Co<sub>3</sub>SiAl<sub>2</sub> (P4/mmm, No. 123); DFT-PBEsol (remark: without LO-TO splitting); maximum zone-center phonon frequency (no LO-TO splitting): 397 cm⁻¹
Li<sub>3</sub>SbSe<sub>4</sub> (P-43m, No. 215); DFT-PBEsol (remark: without LO-TO splitting); maximum zone-center phonon frequency (no LO-TO splitting): 367 cm⁻¹
ordered RbNa<sub>0.5</sub>Li<sub>0.5</sub>Te (P-4m2, No. 115); SevenNet-l3i5 (machine-learned potential) (remark: without LO-TO splitting); maximum zone-center phonon frequency (no LO-TO splitting): 221 cm⁻¹
FePtNi<sub>10</sub> (C2/m, No. 12), -1.6% uniaxial strain along [010]; DFT-r2SCAN (remark: without LO-TO splitting); maximum zone-center phonon frequency (no LO-TO splitting): 291 cm⁻¹
GeTa<sub>3</sub>C<sub>3</sub>Sn (Amm2, No. 38); PET-MAD-S 1.6 (machine-learned potential) (remark: without LO-TO splitting); maximum zone-center phonon frequency (no LO-TO splitting): 638 cm⁻¹
Co<sub>2</sub>FeSi (Fm-3m, No. 225), +2.25% biaxial strain in the (001) plane; DFT-r2SCAN (remark: without LO-TO splitting); maximum zone-center phonon frequency (no LO-TO splitting): 324 cm⁻¹
KHTe (P2<sub>1</sub>/m, No. 11); DFT-PBEsol (remark: without LO-TO splitting); maximum zone-center phonon frequency (no LO-TO splitting): 1975 cm⁻¹
hcp In (P63/mmc); HISS (remark: without LO-TO splitting); maximum zone-center phonon frequency (no LO-TO splitting): 116 cm⁻¹